formula & symmetry & system & theory & remark & result & experiment \\
\hline
trigonal BaTeWO$_6$ & P3 & - & PBEsol & - & formation energy -2.11 eV/atom & - \\
KLa2NbO6 & C2/m & - & HSEsol & - & cell volume per atom 15.3 Å³/atom & - \\
ilmenite cadmium metastannate & - & ε_[11$\bar{2}$0] = +0.75%, uniaxial & HSE06 & - & theoretical VBM–CBM gap 2.81 eV & unstrained CdSnO3 (ilmenite, R-3): band gap = 3.07 eV \\
orthorhombic Mg$_3$Sr$_2$O$_5$ & Immm & ε_[001] = -0.8%, uniaxial & rVV10 & - & strain energy E$_s$ 0.558 meV per atom; uniaxial tensile stress (negative in compression) -1.506 GPa & - \\
rhombohedral Bi$_2$BaO$_4$ & R$\bar{3}$m & - & rVV10 & - & second-order elastic constant C$_{13}$ 34.99 GPa; second-order elastic constant C$_{33}$ 71.83 GPa; second-order elastic constant C$_{44}$ 11.46 GPa; Poisson's ratio (Voigt–Reuss–Hill average) 0.402 & - \\
orthorhombic LaGaO3 & Pnma & - & PBEsol & - & formation energy -2.77 eV/atom & - \\
trigonal Nb$_4$Ta$_2$C$_3$N$_3$ & P3m1 & - & PBEsol & - & cell volume per atom 10.7 Å³/atom & - \\
ScAlO3 & P21/m & - & LDA & - & CBM effective mass 2.11 m0 & - \\
orthorhombic PdPt$_4$W & Pmmm & - & r2SCAN+rVV10 & - & density of electronic states g(E) within roughly 0.4 eV on either side of the Fermi level 0.825 states/eV per atom & - \\
cubic IrSi$_2$ & Fm$\bar{3}$m & - & LDA & - & density of electronic states g(E) within roughly 0.2 eV on either side of the Fermi level 0.329 states/eV per atom; average Fermi velocity 7.921 10⁵ m/s & - \\
Cd2HgMnS4 & R3m & - & rev-vdW-DF2 & not the ground state & theoretical VBM–CBM gap 0.00 eV & - \\
orthorhombic NiTiGe & Pnma & - & vdW-DF-cx & doubtful: it includes the strain energy of another functional's geometry & formation energy -0.70 eV/atom & - \\